Neutral antisite S on the W sublattice in monoclinic MoWS2Se2 [Cm, #8] (simulation box of 36 atoms) was studied in PBE+D3(BJ) (remark: doubtful: the moment doesn't fit the electron count, so bands are partly filled on this k-mesh), where its total magnetization of the cell equals 0.661 μ_B and its largest local spin magnetic moment μ_spin equals 0.076 μ_B.
Within rSCAN, rhombohedral InBP2 [R3m, #160] is found to have a calculated minimum direct band gap of 0.360 eV.
Within GGA-PBEsol, a (100)-oriented tetragonal FeCeSi surface [P4/nmm, #129] (d_slab = 10.0 Å) is found to have a workfunction of 3.24 eV.
a (0001)-oriented 2H-Ag surface (d_slab = 4.7 Å) was studied in SCC-DFTB (tight binding), where its γ_surf equals 1.02 J m⁻². Experiment gives Ag (Fm-3m) a mean surface energy of 1.14 J/m².
The (010) surface of In2AlP3 [Cc] (12.2 Å film) was studied in GGA-PBEsol, where its calculated minimum direct band gap equals 1.503 eV.
The (0001) surface of HfNi3 [P63/mmc] (12.9 Å film) was studied in GGA-PBEsol (remark: doubtful: it includes the strain energy of another functional's geometry), where its γ_surf equals 2.30 J m⁻².
Within HSEsol, a neutral missing Al atom (site 1 of 3) in monoclinic Al3Ga2ScN6 [Cm, #8] (simulation box of 36 atoms) is found to have a calculated largest energy gap near the Fermi level of 1.999 eV, a calculated energy of the lowest unoccupied state relative to the highest occupied state of 0.758 eV, a total magnetization of the cell of 3 μ_B and a largest local spin magnetic moment μ_spin of 0.588 μ_B.
The (0001) surface of 4H-Cu [P63/mmc] (4.2 Å film) was studied in EAM (force field), where its γ_surf equals 1.18 J m⁻². Experiment gives Cu (Fm-3m) a mean surface energy of 1.65 J/m² (solid-vapour).
Within GGA-PBE, a (010)-oriented orthorhombic ordered Hf0.25Zr0.75O2 surface [Immm, #71] (d_slab = 6.9 Å) is found to have a calculated VBM–CBM gap of 3.83 eV.
A two-dimensional crystal of monoclinic W2NbS6 [Cm, #8] (layer number N = 1) was studied in rVV10, where its DOS near EF (about ±0.2 eV) equals 0.353 states/eV per atom.
a (100)-oriented t-ZrO2 surface (d_slab = 9.1 Å) was studied in GGA-PBEsol (remark: doubtful: it includes the strain energy of another functional's geometry), where its γ_surf equals 1.51 J m⁻². Experiment gives ZrO2 (tetragonal, P42/nmc) a mean surface energy of 0.9 J/m² (powder, nanostructure, surface enthalpy, nanocrystalline, area from XRD crystallite size, oxide melt solution calorimetry).
Within GGA-PBEsol, Hg5ZnSe3Te3 [Cm] is found to have a formation energy per atom of -0.20 eV atom⁻¹.
Neutral antisite Al on the As sublattice (site 1 of 3) in orthorhombic Al3PAs2 [C222, #21] (24-atom supercell, referenced to the pure elements) was studied in GGA-PBE, where its defect formation energy equals 3.50 eV.
Within r²SCAN, orthorhombic ZrMg14Li [Amm2, #38] is found to have a lattice parameter a of 10.12 angstrom, a unit-cell edge length b of 6.417 angstrom and a cell length c of 11.01 angstrom.
Within GGA-PBEsol, a (11-20)-oriented trigonal SnZnN2 surface [P3m1, #156] (d_slab = 6.8 Å) is found to have a mean distance to the closest neighbouring atom of 1.973 angstrom, a separation of the film's two opposite outermost atomic planes of 5.124 angstrom and a smallest interatomic separation of 1.926 angstrom.
Within PET-OMat-S (machine-learned potential), cubic ordered Al0.25Ga0.75Sb [P-43m, #215] is found to have a shear sound speed (polycrystalline) of 2.456 km s⁻¹ and a θD^el of 260.6 K.
Within LDA, a (11-20)-oriented trigonal ordered Mg0.5Zn0.5O surface [P3m1, #156] (d_slab = 4.9 Å) is found to have a valence band maximum below the vacuum level of 5.82 eV.
A sheet of Pt4SeS3Te4 was studied in r²SCAN (remark: doubtful), where its EA equals 5.27 eV.
Within GGA-PBEsol, a neutral missing Al atom (next to 3 As and 1 P) in orthorhombic ordered AlP0.25As0.75 [Amm2, #38] (simulation box of 32 atoms) (remark: doubtful) is found to have a total magnetization of the cell of 0.347 μ_B and a largest local spin magnetic moment μ_spin of 0.079 μ_B.
A two-dimensional crystal of 1T-HfSe2 (thickness of 2 layers) was studied in LDA, where its cleaving energy equals 0.23 J m⁻².
Se substituting for P in Al2AsP [P-4m2] (1 in 8) was studied in GGA-PBEsol, where its lattice parameter a equals 3.949 angstrom, its cell length c equals 5.576 angstrom, its doped-site bond distance d_avg, averaged over the 4 nearest neighbours equals 2.538 angstrom and its per-atom volume change ΔV/V0 equals 0.401 %.
Within GGA-PBE, Sc substituting for Ta (next to 8 Ta) in Ta7Nb [Im-3m] (1 in 28) is found to have a ΔE_sub of 0.78 eV.
Within HSE, a two-dimensional crystal of Sn2HfSTe3Se2 is found to have a calculated VBM–CBM gap of 0.00 eV.
Within LDA, the (110) surface of hafnon (HfSiO4) (d_slab = 4.7 Å) is found to have a calculated VBM–CBM gap of 3.71 eV. In the lab, bulk HfSiO4 (amorphous) shows a band gap of 6.0 eV.